At the ωB97M-V//r2SCAN+rVV10 level, the reaction C6H4N3* + H2O → benzotriazole + OH* at a full inhibitor layer of benzotriazole (bound by benzotriazole + OH* → C6H4N3* + H2O; 4.2 per nm²) on non-crystalline HfO2 with 6.7 surface OH groups per square nanometer (surface cell area 1.19 nm²) (remark: r2SCAN+rVV10 missed its lab check on layers' densities and losses; one patch of a glass that a learned potential made) shows an activation barrier (from the adsorbed state) of 0.44 eV, a transition-state energy (relative to the separated reactants) of -0.63 eV, a reaction energy (from the separated reactants to the adsorbed products) of -0.74 eV, a reaction energy (from the separated reactants to the separated products) of 0.30 eV and a desorption energy of the gaseous product of 1.04 eV. According to r2SCAN+rVV10, methoxo(methyl)bis(methylcyclopentadienyl)hafnium adsorbed on amorphous SiO2 slab terminated by 4.1 F per nm² (surface cell area 1.45 nm²) (remark: not checked against measurements; one patch of a glass that a learned potential made; the adsorbed molecule has a nearly broken bond; the slab has a lower form) has a molecular adsorption energy (negative if bound) of -0.94 eV. At the transition-state theory on rev-vdW-DF2//r2SCAN+rVV10 level, the reaction [C6H6N]* + MoO2Cl2 → Cl* + [C6H6N]MoO2Cl at a full inhibitor layer of aniline (bound by aniline + OH* → C6H6N* + H2O; 3.6 per nm²), less one molecule per cell, on wurtzite CoO(0001) with 5.7 bridging OH per nm² (a model of cobalt's native oxide) (1.40 nm² cell, gas at 10 Pa) (remark: not checked against measurements; an unconfirmed saddle; this method nearly closes the oxide's gap; with estimated vibrations) shows a Arrhenius activation energy of the reaction from the adsorbed state (400 °C) of 0.63 eV, a log10 of the rate constant of the reaction from the adsorbed state in s⁻¹ (400 °C) of 8.5, a log10 of the reverse rate constant in s⁻¹ (400 °C) of 11.1 and a log10 of the reaction probability per collision (400 °C) of 0.0. According to transition-state theory on r2SCAN+rVV10, the reaction [C6H5N]H* + Ta(NtBu)(NMe2)3 → [C6H5N]Ta(NtBu)(NMe2)2* + HNMe2 (Ta(NtBu)(NMe2)3 = (tert-butylimido)tris(dimethylamido)tantalum) at a full inhibitor layer of aniline (bound by aniline → C6H6N* + ½ H2; 2.7 per nm²), less one molecule per cell, on clean W(110) (surface cell area 1.48 nm², p = 10 Pa) (remark: not checked against measurements; from a constrained structure, not a true saddle; its electronic state is in doubt; with estimated vibrations) has a log10 of the net rate per site in s⁻¹, ignoring competing reactions (150 °C) of -0.8, a log10 of the net rate per site in s⁻¹, ignoring competing reactions (250 °C) of -2.0 and a log10 of the net rate per site in s⁻¹, ignoring competing reactions (350 °C) of -2.7. At the transition-state theory on HSE06-D3(BJ)//r2SCAN+rVV10 level, the reaction Si-H* + Hf(MeCp)2Me(OMe) → Si-Hf(MeCp)2(OMe)* + CH4 (Hf(MeCp)2Me(OMe) = methoxo(methyl)bis(methylcyclopentadienyl)hafnium) on (110) face of silicon in which every outermost atom carries one hydrogen atom (surface cell area 1.25 nm², p = 10 Pa) (remark: not checked against measurements) shows a Arrhenius activation energy of desorption of the gaseous product (250 °C) of 0.08 eV and a log10 of the rate constant of desorption of the gaseous product in s⁻¹ (250 °C) of 12.4. According to transition-state theory on rev-vdW-DF2//r2SCAN+rVV10, tris(methylcyclopentadienyl)yttrium adsorbed on a full inhibitor layer of aniline (bound by aniline → C6H6N* + ½ H2; 4.5 per nm²), less one molecule per cell, on bare TiN(100) surface (surface cell area 1.78 nm², p = 10 Pa) (remark: not checked against measurements; with estimated vibrations) has a log10 of the equilibrium fractional coverage by the intact molecule, ignoring reactions (250 °C) of -8.8. At the transition-state theory on r2SCAN+rVV10 level, the reaction CoCp(CO)2 → Co(C5H5)(CO)* + CO* (CoCp(CO)2 = dicarbonyl(cyclopentadienyl)cobalt) at a full inhibitor layer of acetylacetone (enol) (bound by Hacac → C5H7O2* + ½ H2; 2.7 per nm²), less one molecule per cell, on bare Co(0001) (1.47 nm² cell, gas at 10 Pa) (remark: not checked against measurements; from a constrained structure, not a true saddle; with estimated vibrations) shows a Arrhenius activation energy of the reaction from the adsorbed state (250 °C) of 0.48 eV, a log10 of the prefactor of the reaction from the adsorbed state in s⁻¹ (250 °C) of 13.1, a log10 of the rate constant of the reaction from the adsorbed state in s⁻¹ (250 °C) of 8.5 and a log10 of the forward rate per site in s⁻¹, ignoring the reverse reaction (250 °C) of 4.2. According to r2SCAN+rVV10, Mo(CO)6 adsorbed on clean Cu(100) (surface cell area 1.01 nm²) has a shortest distance from the molecule's O to the surface's Cu of 2.89 Å and a net Bader charge of the adsorbed molecule of -0.09 e. At the transition-state theory on r2SCAN+rVV10 level, the reaction Ru(EtCp)2 → C14H17Ru* + H* (by C-H scission; Ru(EtCp)2 = bis(ethylcyclopentadienyl)ruthenium) at a full inhibitor layer of butanethiol (bound by BuSH → C4H9S* + ½ H2; 6.5 per nm²) on bare NiAl(110) surface (surface cell area 0.92 nm², p = 10 Pa) (remark: not checked against measurements; a surface atom is drawn up, over an unknown barrier; an inhibitor lifts off the surface, over an unknown barrier; crowded by its periodic images; from a constrained structure, not a true saddle; includes a rearrangement of the surface; its electronic state is in doubt; with estimated vibrations) shows a Arrhenius activation energy of the reaction from the adsorbed state (250 °C) of 3.36 eV, a log10 of the prefactor of the reaction from the adsorbed state in s⁻¹ (250 °C) of 14.0 and a log10 of the rate constant of the reaction from the adsorbed state in s⁻¹ (250 °C) of -18.3. At the transition-state theory on optB88-vdW//r2SCAN+rVV10 level, (1-ethyl-1,4-cyclohexadiene)(ethylbenzene)ruthenium adsorbed on adsorbate-free amorphous Al2O3 (surface cell area 1.11 nm², p = 10 Pa) (remark: not checked against measurements; crowded by its periodic images; includes a rearrangement of the surface; one patch of a glass that a learned potential made) shows a log10 of the equilibrium fractional coverage by the intact molecule, ignoring reactions (250 °C) of 0.0. At the r2SCAN+rVV10 level, the reaction SiMe3(NMe2) → SiMe3* + NMe2* (SiMe3(NMe2) = (dimethylamino)trimethylsilane) on clean Rh(111) (surface cell area 0.99 nm²) (remark: this method missed its lab check on barriers; from a constrained structure, not a true saddle; r2SCAN+rVV10's magnetism here may be an artefact) shows an activation barrier (from the adsorbed state) of 0.34 eV and a transition-state energy (relative to the separated reactants) of -1.19 eV. According to r2SCAN+rVV10, the reaction O-H* + MoOCl4 → O-MoCl4(OH)* on hydroxylated rutile SnO2(110), with 4.7 terminal OH and 4.7 bridging OH per nm² (1.29 nm² cell) (remark: other bonds change too; sensitive to the slab's thickness) has a length of the new H-O bond in the product of 0.97 Å and a length of the new Mo-O bond in the product of 1.76 Å.